Relaxed structures from a DFT study of In on As's site near the interface of HfO2 on In-terminated InAs(001)

They can include metastable forms and reference structures, such as a clean host or a free molecule. Learned potentials proposed many of the starting structures, and made any amorphous part.

A periodic cell (As39H2Hf42In49O95), relaxed in r2SCAN:
227
Lattice="12.2171 0 0 0 12.2171 0 -0.5656 0.4822 28.2393" pbc="T T T"
O 0.876 0.723 0.036
In 12.012 2.745 0.225
In 5.902 3.242 0.218
In 8.62 6.868 0.403
In 9.286 11.86 0.449
In 2.858 0.091 0.721
In 2.801 6.491 0.732
As 1.215 4.611 1.637
As 10.668 7.959 1.599
As 7.385 4.878 1.708
As 10.36 1.587 1.83
As 7.364 10.712 1.775
As 4.572 1.639 1.916
As 4.552 8.002 1.862
As 1.314 10.664 2.024
In 11.962 6.223 3.142
In 2.865 3.215 3.185
In 11.992 0.108 3.343
In 8.855 3.259 3.268
In 9.018 9.224 3.282
In 5.915 6.307 3.383
In 5.977 12.252 3.398
In 2.91 9.245 3.499
As 10.539 4.693 4.728
As 1.381 1.657 4.774
As 7.422 1.663 4.837
As 4.286 4.752 4.774
As 1.283 7.66 4.831
As 7.54 7.717 4.928
As 10.442 10.824 4.867
As 4.447 10.792 4.977
In -0.12 3.215 6.28
In 5.798 3.182 6.28
In 12.028 9.282 6.326
In 2.835 0.13 6.376
In 8.929 0.15 6.383
In 9.13 6.118 6.415
In 2.837 6.234 6.41
In 5.992 9.25 6.454
As 10.556 1.683 7.826
As 4.281 1.7 7.884
As 1.277 4.757 7.946
In 7.248 4.769 7.914
As 10.522 7.805 7.898
As 1.352 10.774 7.874
As 4.417 7.726 7.952
As 7.472 10.834 7.98
In 5.846 0.186 9.354
In -0.183 12.297 9.385
In 2.817 3.247 9.457
In 9.271 3.233 9.499
In -0.162 6.384 9.48
In 8.988 9.248 9.491
In 2.91 9.305 9.464
In 5.823 6.25 9.708
As 7.423 1.829 10.733
As 1.248 1.684 10.909
As 10.493 4.915 11.048
As 10.605 10.739 10.972
As 4.431 10.849 10.976
As 4.155 4.837 11.132
As 1.34 7.891 11.081
As 7.381 7.854 11.111
In 8.904 12.323 12.156
In 5.958 3.364 12.328
In 11.955 3.215 12.44
In 2.811 12.377 12.375
In 8.88 6.34 12.656
In 2.715 6.381 12.744
In 5.958 9.437 12.668
In -0.042 9.419 12.773
As 4.497 1.687 13.667
As 10.197 1.722 13.724
As 7.75 10.875 13.972
As 1.221 4.612 14.101
As 7.326 4.717 14.149
As 10.578 7.692 14.186
As 4.287 8 14.202
As 1.498 11.104 14.252
In 5.997 12.391 15.136
In 3.107 3.177 15.25
In 11.788 0.458 15.313
In 8.504 2.737 15.514
In 11.479 5.564 15.536
In 5.588 6.136 15.506
In 9.432 9.418 15.787
In 3.221 9.755 15.956
O 11.064 10.821 16.048
O 3.915 4.933 16.066
O 10.036 4.155 16.151
O 5.146 10.84 16.226
O 6.677 1.741 16.454
O 2.727 1.716 16.615
O -0.153 2.026 16.78
H 8.12 9.351 16.904
O 9.421 1.7 17.189
O 1.558 9.27 17.311
O 10.857 8.382 17.559
O 11.769 5.387 17.698
O 5.605 6.36 17.66
O 8.418 6.556 17.659
Hf -0.265 10.143 17.742
Hf 10.695 3.237 17.837
O 4.123 9.077 17.815
Hf 1.446 1.713 18.021
Hf 3.856 5.311 18.077
Hf 5.678 10.385 18.177
Hf 5.831 1.842 18.288
O 4.68 3.381 18.301
O 0.777 11.959 18.279
O 2.263 3.935 18.549
Hf 10.223 6.736 18.506
O 7.524 11.416 18.53
O 4.902 12.309 18.493
O 10.108 10.906 18.615
O 2.282 6.558 18.696
Hf 9.074 0.509 18.808
Hf 7.064 6.822 19.008
O 6.901 8.902 19.011
Hf 2.572 8.692 19.084
O 0.099 3.102 19.202
O 9.738 4.614 19.161
O 7.549 2.046 19.277
Hf 0.753 5.178 19.442
O 10.021 2.141 19.648
O 2.584 1.301 19.676
O 0.452 9.633 19.675
Hf 8.629 9.976 19.732
O 2.889 10.61 19.75
O 9.016 7.796 19.863
O 11.75 6.888 19.969
O 4.348 5.129 20.052
O 7.218 5.083 20.076
Hf 3.449 3.237 20.24
O 4.334 7.923 20.173
O 5.326 10.475 20.239
Hf 8.459 3.52 20.331
O 5.033 1.919 20.424
Hf 1.216 11.521 20.402
Hf 4.229 12.146 20.457
O 11.716 12.538 20.562
O 8.988 11.864 20.75
O 2.127 4.933 20.989
Hf 11.532 2.39 21.105
O 1.835 7.88 21.11
O 10.218 9.55 21.239
Hf -0.064 8.436 21.273
O -0.3 4.554 21.383
Hf 3.454 6.529 21.412
O 6.873 7.316 21.462
Hf 5.609 8.921 21.486
O 7.669 9.778 21.694
O 1.234 2.54 21.809
O 2.64 12.186 21.825
O 5.803 12.37 21.89
O 9.72 3.245 21.993
O 6.966 3.303 22.031
O 8.872 5.86 22.031
Hf 8.87 7.967 22.011
Hf 10.566 11.525 22.085
O 0.397 10.471 22.163
O 3.723 2.945 22.28
Hf 6.895 5.32 22.332
O 4.992 5.635 22.511
Hf 5.5 1.982 22.595
O 10.85 7.453 22.642
O 11.195 1.177 22.708
Hf 10.555 5.11 22.805
O 4.216 8.083 22.76
Hf 1.41 4.484 22.883
Hf 7.151 11.427 23.147
Hf 2.312 1.471 23.221
O 5.581 10.127 23.218
O 2.724 5.897 23.314
O 9.033 12.278 23.41
O 0.081 5.658 23.829
Hf 9.842 1.957 23.981
O 8.598 8.059 23.969
O 10.838 10.637 24.039
O 4.079 1.07 24.083
O 6.688 1.07 24.081
O 11.108 3.524 24.116
O 1.016 0.431 24.343
O 1.876 3.175 24.315
O 6.854 5.353 24.343
Hf 4.521 6.152 24.428
Hf 0.724 10.598 24.367
Hf 4.265 9.268 24.541
O 9.826 5.742 24.672
O 0.38 8.591 24.682
O 2.745 10.592 24.702
Hf 10.589 7.83 24.801
O 8.384 3.03 24.874
O 7.757 10.541 24.944
O 5.76 7.823 25.045
O 3.191 7.664 25.241
O 4.134 4.539 25.41
O 10.636 0.959 25.528
Hf 11.587 4.816 25.711
Hf 7.473 8.591 25.712
Hf 9.609 11.211 25.651
Hf 7.006 1.825 25.942
Hf 8.251 4.876 25.878
O 9.705 9.138 26.032
O 5.058 10.442 26.037
Hf 3.915 12.255 25.985
Hf 1.353 7.376 26.086
O 1.377 5.344 26.176
O 11.528 6.826 26.248
Hf 0.342 1.004 26.291
Hf 2.539 3.67 26.29
O 0.224 11.108 26.313
O 2.429 1.446 26.488
O 8.215 0.484 26.64
O 0.267 3.124 26.558
O 8.101 6.762 26.598
O 5.281 1.262 26.683
O 6.909 3.642 26.959
O 10.028 4.336 26.951
H 2.928 6.727 27.37
O 6.924 8.889 27.649
O 1.033 8.446 27.732
O 10.091 11.174 27.659
O 3.495 11.474 27.833
O 3.384 4.073 27.983
In -0.398 10.004 28.162
In 5.168 10.086 28.198

A periodic cell (As39H2Hf42In49O95, charge +4), relaxed in HSE06:
227
Lattice="12.2171 0 0 0 12.2171 0 -0.5656 0.4822 28.2393" pbc="T T T"
O 0.814 0.768 0.036
In 5.856 3.232 0.061
In 11.959 2.763 0.171
In 8.618 6.907 0.377
In 9.309 11.893 0.423
In 2.867 0.197 0.621
In 2.742 6.562 0.754
As 7.316 4.903 1.608
As 10.644 7.99 1.613
As 1.178 4.634 1.663
As 7.373 10.775 1.775
As 10.373 1.605 1.851
As 4.578 1.722 1.91
As 4.522 8.055 1.874
As 1.344 10.755 1.98
In 8.806 3.319 3.078
In 11.955 6.28 3.124
In 2.849 3.252 3.163
In 9.016 9.3 3.228
In 12.019 0.137 3.325
In 5.894 6.316 3.272
In 5.876 12.238 3.34
In 2.872 9.306 3.466
As 1.376 1.7 4.779
As 10.453 4.651 4.775
As 4.27 4.851 4.776
As 1.258 7.702 4.829
As 7.428 7.826 4.82
As 10.458 10.843 4.841
As 7.478 1.735 4.856
As 4.406 10.831 4.997
In 5.414 2.906 6.008
In 9.291 6.613 6.097
In -0.089 3.2 6.332
In 12.025 9.324 6.324
In 2.799 0.161 6.381
In 2.751 6.254 6.419
In 8.961 12.278 6.416
In 5.968 9.321 6.452
In 8.489 3.628 6.781
As 10.571 1.638 7.861
As 4.357 7.782 7.879
As 1.341 10.794 7.881
As 4.275 1.689 7.976
As 1.255 4.766 7.966
As 10.548 7.835 7.974
As 7.457 10.828 7.998
In 5.844 12.342 9.418
In 2.763 3.261 9.491
In -0.177 6.326 9.547
In 2.854 9.313 9.479
In 8.979 9.287 9.524
In -0.156 12.228 9.482
In 9.262 3.024 9.688
In 5.538 6.59 9.836
As 7.368 1.734 10.828
As 1.241 1.678 10.934
As 10.432 4.872 11.042
As 10.597 10.706 11.029
As 4.387 10.82 10.983
As 4.212 4.788 11.102
As 7.43 7.808 11.095
As 1.322 7.864 11.082
In 8.868 12.252 12.239
In 5.973 3.338 12.406
In 2.797 12.362 12.419
In 11.921 3.189 12.471
In 8.866 6.275 12.725
In 5.933 9.414 12.671
In 2.718 6.366 12.751
In -0.033 9.378 12.832
As 4.482 1.671 13.684
As 10.182 1.683 13.737
As 7.726 10.779 13.997
As 1.239 4.578 14.069
As 7.319 4.695 14.195
As 10.589 7.638 14.185
As 4.276 7.98 14.19
As 1.482 11.083 14.267
In 5.997 12.355 15.136
In 3.118 3.173 15.28
In 11.761 0.433 15.35
In 8.52 2.709 15.544
In 11.517 5.528 15.546
In 5.57 6.133 15.521
In 9.535 9.279 15.93
In 3.226 9.745 15.986
O 10.074 4.124 16.124
O 3.907 4.935 16.062
O 11.095 10.775 16.051
O 5.121 10.83 16.222
O 6.688 1.711 16.424
O 2.721 1.715 16.612
O -0.143 1.987 16.786
H 8.077 9.359 16.824
O 9.438 1.693 17.189
O 1.577 9.274 17.319
O 10.86 8.37 17.55
O 5.624 6.349 17.643
O 11.785 5.376 17.688
O 8.442 6.567 17.651
Hf 10.714 3.227 17.841
O 4.135 9.062 17.817
Hf -0.229 10.157 17.772
Hf 1.459 1.702 18.036
Hf 3.87 5.313 18.088
Hf 5.686 10.375 18.184
Hf 5.845 1.836 18.279
O 4.698 3.38 18.3
O 0.788 11.949 18.297
Hf 10.234 6.709 18.523
O 7.54 11.403 18.527
O 4.925 12.302 18.492
O 2.286 3.934 18.558
O 10.113 10.888 18.609
O 2.295 6.551 18.701
Hf 9.082 0.5 18.812
Hf 7.087 6.825 18.998
O 6.922 8.897 18.989
O 9.75 4.607 19.143
Hf 2.591 8.686 19.105
O 0.116 3.094 19.198
O 7.567 2.046 19.252
Hf 0.781 5.173 19.448
O 10.034 2.139 19.642
O 2.604 1.308 19.684
O 0.472 9.621 19.689
Hf 8.635 9.973 19.738
O 2.9 10.611 19.758
O 9.022 7.784 19.869
O 11.758 6.875 19.969
O 4.362 5.138 20.055
O 7.245 5.092 20.082
Hf 3.487 3.235 20.228
O 4.328 7.928 20.197
O 5.341 10.466 20.236
Hf 8.469 3.513 20.322
O 5.063 1.911 20.409
Hf 1.23 11.507 20.432
Hf 4.243 12.142 20.451
O 11.735 12.53 20.579
O 9.002 11.856 20.745
O 2.146 4.913 20.999
Hf 11.542 2.381 21.107
O 1.835 7.862 21.117
O 10.22 9.54 21.246
Hf -0.061 8.42 21.274
O -0.288 4.547 21.388
Hf 3.46 6.522 21.434
O 6.872 7.318 21.464
Hf 5.608 8.919 21.502
O 7.669 9.773 21.701
O 2.655 12.18 21.832
O 1.22 2.533 21.851
O 5.8 12.363 21.901
O 9.728 3.245 21.987
O 6.978 3.303 22.018
Hf 8.871 7.962 22.014
O 8.874 5.866 22.055
Hf 10.569 11.517 22.088
O 0.402 10.464 22.177
O 3.735 2.903 22.268
Hf 6.893 5.324 22.309
O 4.993 5.624 22.537
Hf 5.522 1.979 22.584
O 11.178 1.171 22.708
O 10.852 7.456 22.655
Hf 10.564 5.109 22.802
O 4.221 8.073 22.788
Hf 1.417 4.47 22.886
Hf 7.148 11.417 23.146
Hf 2.335 1.465 23.217
O 5.581 10.121 23.229
O 2.731 5.886 23.332
O 9.033 12.256 23.424
O 0.085 5.645 23.827
Hf 9.831 1.965 23.961
O 8.601 8.073 23.979
O 4.087 1.075 24.119
O 6.7 1.076 24.079
O 11.091 3.529 24.125
O 10.847 10.63 24.054
O 1.912 3.172 24.332
O 6.871 5.359 24.34
O 1.029 0.449 24.365
Hf 4.517 6.169 24.446
Hf 0.733 10.615 24.366
Hf 4.26 9.276 24.55
O 9.834 5.752 24.684
O 0.383 8.613 24.705
O 2.746 10.606 24.727
Hf 10.589 7.854 24.8
O 8.39 3.033 24.899
O 7.748 10.548 24.956
O 5.751 7.84 25.068
O 3.189 7.676 25.276
O 10.617 0.963 25.523
O 4.143 4.594 25.506
Hf 9.599 11.212 25.633
Hf 11.588 4.839 25.701
Hf 7.478 8.6 25.703
Hf 8.246 4.901 25.84
Hf 7.01 1.83 25.932
O 9.69 9.15 26.042
O 5.05 10.473 26.047
Hf 3.928 12.279 25.992
Hf 1.342 7.403 26.094
O 1.371 5.374 26.184
O 11.53 6.846 26.242
Hf 0.313 1.024 26.273
Hf 2.513 3.7 26.288
O 0.234 11.138 26.325
O 2.415 1.43 26.572
O 0.28 3.151 26.557
O 8.091 6.773 26.616
O 8.205 0.492 26.66
O 5.269 1.333 26.702
O 6.911 3.656 26.951
O 10.051 4.343 26.976
H 2.908 6.714 27.434
O 6.918 8.923 27.666
O 10.087 11.174 27.672
O 1 8.467 27.762
O 3.549 11.513 27.88
O 3.308 4.016 28.041
In -0.371 10.07 28.137
In 5.176 10.115 28.177

A periodic cell (As39H2Hf42In49O95, charge +3, net moment 1 μB), relaxed in HSE06:
227
Lattice="12.2171 0 0 0 12.2171 0 -0.5656 0.4822 28.2393" pbc="T T T"
O 0.832 0.758 0.036
In 5.886 3.272 0.146
In 11.98 2.765 0.196
In 8.626 6.901 0.385
In 9.308 11.895 0.435
In 2.867 0.165 0.643
In 2.743 6.544 0.75
As 10.672 7.966 1.604
As 1.184 4.636 1.676
As 7.369 4.9 1.667
As 7.364 10.783 1.779
As 10.359 1.622 1.855
As 4.582 1.685 1.898
As 4.525 8.045 1.853
As 1.333 10.742 1.996
In 2.857 3.211 3.149
In 8.825 3.308 3.213
In 11.909 6.226 3.169
In 9.061 9.316 3.197
In 12.005 0.146 3.325
In 5.895 6.331 3.283
In 5.965 0.099 3.396
In 2.892 9.298 3.46
As 1.363 1.71 4.786
As 10.451 4.702 4.797
As 4.307 4.793 4.777
As 1.274 7.693 4.8
As 7.48 7.826 4.818
As 7.458 1.724 4.874
As 10.453 10.853 4.855
As 4.424 10.844 4.955
In 5.618 2.995 6.209
In 2.815 0.158 6.346
In 12.069 3.231 6.3
In 9.224 6.469 6.256
In 12.044 9.313 6.289
In 8.949 0.148 6.384
In 2.753 6.218 6.368
In 6.012 9.364 6.401
In 6.633 5.535 7.249
As 10.597 1.628 7.826
As 4.448 7.717 7.843
As 1.258 4.758 7.947
As 1.378 10.768 7.854
As 4.25 1.666 7.962
As 10.575 7.864 7.952
As 7.484 10.855 7.978
In -0.154 12.254 9.405
In 5.847 12.351 9.389
In 2.758 3.242 9.464
In -0.175 6.333 9.509
In 2.865 9.315 9.489
In 9.016 9.317 9.488
In 9.317 2.976 9.612
In 5.515 6.639 9.99
As 7.378 1.768 10.784
As 1.245 1.664 10.924
As 10.42 4.863 10.995
As 10.62 10.738 11.008
As 4.42 10.812 10.98
As 4.18 4.771 11.125
As 1.335 7.846 11.073
As 7.475 7.856 11.114
In 8.878 12.281 12.203
In 11.92 3.193 12.435
In 5.988 3.339 12.393
In 2.807 12.359 12.399
In 8.888 6.266 12.708
In 5.956 9.433 12.694
In 2.71 6.366 12.772
In -0.026 9.396 12.796
As 4.494 1.668 13.67
As 10.191 1.692 13.73
As 7.756 10.815 13.99
As 1.23 4.567 14.064
As 7.329 4.699 14.186
As 10.61 7.639 14.166
As 4.288 7.981 14.192
As 1.495 11.082 14.255
In 6.006 12.363 15.135
In 11.774 0.435 15.335
In 3.122 3.168 15.265
In 8.525 2.711 15.536
In 11.517 5.529 15.542
In 5.58 6.129 15.518
In 9.545 9.283 15.905
In 3.23 9.749 15.979
O 11.104 10.779 16.043
O 10.072 4.128 16.124
O 3.912 4.93 16.051
O 5.13 10.833 16.217
O 6.69 1.719 16.425
O 2.717 1.715 16.602
O -0.143 1.986 16.781
H 8.085 9.345 16.799
O 9.438 1.695 17.184
O 1.578 9.275 17.313
O 10.862 8.37 17.54
O 5.624 6.347 17.641
O 8.441 6.564 17.65
O 11.786 5.378 17.684
Hf 10.715 3.227 17.837
O 4.136 9.067 17.811
Hf -0.228 10.158 17.766
Hf 1.46 1.704 18.03
Hf 3.868 5.309 18.08
Hf 5.688 10.377 18.181
Hf 5.847 1.837 18.28
O 4.698 3.378 18.293
O 0.789 11.949 18.293
O 2.285 3.934 18.55
Hf 10.235 6.712 18.517
O 7.542 11.404 18.52
O 4.926 12.303 18.488
O 10.114 10.886 18.599
O 2.296 6.552 18.693
Hf 9.085 0.499 18.806
Hf 7.087 6.824 18.998
O 6.924 8.899 18.984
O 9.752 4.607 19.139
Hf 2.592 8.687 19.099
O 0.117 3.095 19.193
O 7.57 2.044 19.251
Hf 0.78 5.173 19.445
O 10.036 2.139 19.637
O 2.61 1.313 19.675
O 0.473 9.62 19.682
Hf 8.637 9.973 19.737
O 2.9 10.612 19.753
O 9.023 7.786 19.863
O 4.362 5.137 20.044
O 11.759 6.876 19.963
O 7.246 5.09 20.075
Hf 3.486 3.234 20.225
O 4.331 7.931 20.188
O 5.342 10.469 20.233
Hf 8.47 3.514 20.32
O 5.065 1.911 20.406
Hf 1.228 11.503 20.431
Hf 4.243 12.143 20.45
O 11.738 12.531 20.576
O 9.01 11.855 20.733
O 2.147 4.912 20.989
Hf 11.542 2.381 21.105
O 1.837 7.864 21.107
O 10.222 9.54 21.24
Hf -0.06 8.422 21.274
O -0.287 4.547 21.384
Hf 3.463 6.522 21.423
O 6.876 7.318 21.458
Hf 5.613 8.92 21.498
O 7.671 9.775 21.697
O 1.221 2.533 21.842
O 2.652 12.182 21.825
O 5.799 12.364 21.901
O 9.728 3.246 21.981
O 6.978 3.303 22.016
O 8.877 5.865 22.046
Hf 8.874 7.963 22.013
Hf 10.569 11.518 22.088
O 0.4 10.459 22.171
O 3.734 2.906 22.263
Hf 6.899 5.321 22.317
O 4.997 5.623 22.522
Hf 5.519 1.977 22.59
O 11.176 1.173 22.704
O 10.855 7.455 22.651
Hf 10.563 5.106 22.802
O 4.225 8.07 22.777
Hf 1.418 4.471 22.881
Hf 2.331 1.467 23.219
O 5.581 10.117 23.225
Hf 7.144 11.42 23.162
O 2.731 5.89 23.314
O 9.029 12.26 23.409
O 0.085 5.641 23.824
Hf 9.83 1.959 23.968
O 8.603 8.07 23.974
O 4.085 1.072 24.107
O 6.699 1.076 24.082
O 11.088 3.525 24.122
O 10.844 10.637 24.05
O 1.901 3.171 24.325
O 6.872 5.356 24.337
O 1.029 0.442 24.36
Hf 4.519 6.163 24.432
Hf 0.727 10.61 24.376
Hf 4.261 9.267 24.549
O 9.833 5.749 24.68
O 0.38 8.606 24.701
O 2.745 10.595 24.718
Hf 10.589 7.844 24.801
O 8.386 3.03 24.896
O 7.751 10.546 24.96
O 5.755 7.833 25.06
O 3.189 7.666 25.262
O 10.623 0.958 25.52
O 4.138 4.572 25.454
Hf 9.604 11.211 25.648
Hf 11.589 4.829 25.703
Hf 7.478 8.593 25.708
Hf 7.005 1.829 25.945
Hf 8.251 4.889 25.856
O 9.694 9.144 26.038
O 5.047 10.455 26.045
Hf 3.918 12.263 25.988
Hf 1.346 7.393 26.094
O 1.375 5.364 26.178
O 11.533 6.835 26.241
Hf 0.323 1.026 26.279
Hf 2.531 3.694 26.289
O 0.229 11.132 26.325
O 2.421 1.437 26.549
O 0.276 3.146 26.562
O 8.093 6.767 26.615
O 8.215 0.495 26.659
O 5.279 1.281 26.69
O 6.905 3.651 26.96
O 10.046 4.341 26.967
H 2.902 6.724 27.417
O 6.922 8.912 27.662
O 10.088 11.174 27.674
O 1.002 8.462 27.754
O 3.53 11.495 27.864
O 3.356 4.059 28.01
In -0.377 10.055 28.152
In 5.186 10.119 28.183

A periodic cell (As39H2Hf42In49O95, charge +3, net moment 1 μB), relaxed in HSE06:
227
Lattice="12.2171 0 0 0 12.2171 0 -0.5656 0.4822 28.2393" pbc="T T T"
O 0.85 0.746 0.036
In 5.886 3.253 0.147
In 11.998 2.759 0.199
In 8.631 6.893 0.385
In 9.311 11.876 0.435
In 2.867 0.15 0.656
In 2.749 6.543 0.756
As 10.667 7.958 1.622
As 1.207 4.622 1.685
As 7.368 4.89 1.662
As 10.381 1.599 1.842
As 7.372 10.746 1.764
As 4.577 1.677 1.902
As 4.529 8.034 1.875
As 1.337 10.725 2.007
In 2.888 3.226 3.185
In 8.829 3.278 3.171
In 11.924 6.211 3.164
In 9.031 9.282 3.226
In 12.009 0.125 3.337
In 5.893 6.297 3.299
In 5.949 12.264 3.357
In 2.882 9.278 3.485
As 7.498 1.634 4.793
As 1.365 1.708 4.782
As 10.461 4.645 4.78
As 4.322 4.788 4.809
As 1.274 7.663 4.826
As 7.433 7.82 4.835
As 10.461 10.824 4.859
As 4.431 10.83 4.966
In 5.737 3.012 6.078
In 9.28 6.532 6.07
In 2.815 0.156 6.332
In -0.114 3.23 6.322
In 12.043 9.295 6.315
In 2.808 6.244 6.407
In 8.945 12.322 6.384
In 5.961 9.32 6.456
As 10.615 1.597 7.808
As 4.296 1.724 7.93
As 4.393 7.758 7.905
As 10.518 7.808 7.949
As 1.385 10.767 7.861
As 1.284 4.761 7.955
As 7.472 10.839 7.986
In 6.695 3.919 8.665
In -0.134 12.241 9.393
In 5.824 12.338 9.378
In 2.77 3.25 9.499
In -0.16 6.332 9.501
In 2.889 9.292 9.467
In 8.978 9.281 9.509
In 9.519 2.929 9.695
In 5.722 6.46 9.729
As 7.356 1.871 10.731
As 1.235 1.667 10.923
As 10.454 4.897 11.044
As 10.617 10.73 10.973
As 4.386 10.834 10.98
As 4.17 4.856 11.102
As 7.422 7.845 11.113
As 1.309 7.885 11.066
In 8.909 12.26 12.212
In 5.929 3.408 12.409
In 2.792 12.373 12.406
In 11.959 3.212 12.467
In 8.857 6.307 12.71
In 5.923 9.435 12.655
In 2.692 6.41 12.754
In -0.04 9.41 12.799
As 4.487 1.682 13.666
As 10.176 1.722 13.717
As 7.714 10.828 13.963
As 1.245 4.602 14.085
As 7.324 4.719 14.196
As 10.603 7.648 14.167
As 4.277 7.999 14.191
As 1.48 11.096 14.26
In 5.988 12.378 15.134
In 11.752 0.442 15.331
In 3.125 3.179 15.27
In 8.507 2.72 15.543
In 11.505 5.536 15.543
In 5.571 6.15 15.522
In 9.55 9.273 15.921
In 3.224 9.754 15.98
O 11.095 10.785 16.045
O 10.065 4.128 16.122
O 3.915 4.939 16.059
O 5.126 10.843 16.216
O 6.683 1.726 16.427
O 2.717 1.721 16.601
O -0.149 1.988 16.777
H 8.059 9.385 16.756
O 9.433 1.696 17.181
O 1.574 9.277 17.314
O 10.853 8.374 17.54
O 5.62 6.356 17.646
O 8.438 6.571 17.649
O 11.78 5.379 17.684
Hf 10.71 3.229 17.836
O 4.133 9.072 17.811
Hf -0.227 10.167 17.768
Hf 1.458 1.708 18.028
Hf 3.868 5.312 18.085
Hf 5.687 10.381 18.179
Hf 5.843 1.839 18.286
O 4.695 3.38 18.297
O 0.787 11.952 18.291
Hf 10.231 6.712 18.521
O 7.539 11.409 18.522
O 4.923 12.305 18.49
O 2.282 3.935 18.551
O 10.11 10.887 18.6
O 2.294 6.553 18.694
Hf 9.083 0.501 18.807
Hf 7.085 6.828 19.001
O 6.928 8.904 18.977
O 9.748 4.61 19.137
Hf 2.59 8.688 19.1
O 0.114 3.096 19.19
O 7.568 2.047 19.253
Hf 0.778 5.174 19.445
O 10.034 2.142 19.635
O 2.605 1.311 19.673
O 0.469 9.623 19.682
Hf 8.634 9.976 19.741
O 2.898 10.612 19.754
O 9.022 7.787 19.864
O 4.359 5.135 20.049
O 11.758 6.879 19.962
O 7.244 5.092 20.074
Hf 3.481 3.233 20.229
O 4.331 7.93 20.188
O 5.341 10.467 20.232
Hf 8.468 3.516 20.322
O 5.06 1.911 20.408
Hf 1.228 11.507 20.433
Hf 4.243 12.142 20.452
O 11.736 12.531 20.573
O 9.009 11.858 20.735
O 2.143 4.915 20.99
Hf 11.541 2.381 21.104
O 1.836 7.866 21.106
O 10.221 9.541 21.241
Hf -0.061 8.424 21.274
O -0.289 4.547 21.382
Hf 3.461 6.523 21.425
O 6.875 7.319 21.458
Hf 5.61 8.921 21.5
O 7.67 9.775 21.698
O 1.223 2.533 21.839
O 2.652 12.184 21.825
O 5.8 12.364 21.901
O 9.728 3.245 21.981
O 6.976 3.303 22.016
O 8.877 5.864 22.044
Hf 8.873 7.962 22.013
Hf 10.569 11.517 22.089
O 0.401 10.46 22.17
O 3.734 2.907 22.266
Hf 6.899 5.321 22.32
O 4.997 5.628 22.524
Hf 5.518 1.976 22.592
O 10.855 7.454 22.649
O 11.178 1.171 22.703
Hf 10.562 5.104 22.803
O 4.22 8.073 22.776
Hf 1.416 4.471 22.881
Hf 2.33 1.467 23.222
O 5.58 10.117 23.227
Hf 7.144 11.419 23.163
O 2.729 5.889 23.315
O 9.031 12.257 23.412
O 0.083 5.64 23.824
Hf 9.836 1.954 23.974
O 8.603 8.063 23.974
O 4.087 1.07 24.106
O 6.699 1.073 24.084
O 11.093 3.521 24.121
O 10.846 10.633 24.05
O 1.897 3.171 24.324
O 6.876 5.348 24.338
O 1.028 0.437 24.358
Hf 4.516 6.159 24.435
Hf 0.729 10.605 24.377
Hf 4.26 9.264 24.549
O 9.834 5.743 24.68
O 0.381 8.602 24.703
O 2.747 10.594 24.717
Hf 10.591 7.838 24.801
O 8.39 3.022 24.898
O 7.752 10.54 24.959
O 5.755 7.827 25.055
O 3.189 7.663 25.266
O 10.629 0.951 25.523
O 4.139 4.564 25.45
Hf 9.605 11.203 25.647
Hf 11.591 4.824 25.704
Hf 7.478 8.585 25.707
Hf 7.01 1.821 25.947
Hf 8.253 4.882 25.859
O 9.693 9.137 26.036
O 5.047 10.448 26.047
Hf 3.921 12.261 25.991
Hf 1.345 7.388 26.098
O 1.377 5.359 26.179
O 11.533 6.83 26.242
Hf 0.331 1.018 26.28
Hf 2.534 3.689 26.29
O 0.237 11.126 26.326
O 2.426 1.435 26.538
O 0.279 3.139 26.565
O 8.097 6.76 26.614
O 8.219 0.486 26.659
O 5.282 1.277 26.694
O 6.909 3.643 26.962
O 10.05 4.337 26.969
H 2.904 6.72 27.422
O 6.918 8.894 27.659
O 10.094 11.162 27.672
O 1.002 8.455 27.759
O 3.529 11.49 27.865
O 3.359 4.055 28.008
In -0.373 10.049 28.158
In 5.178 10.098 28.182
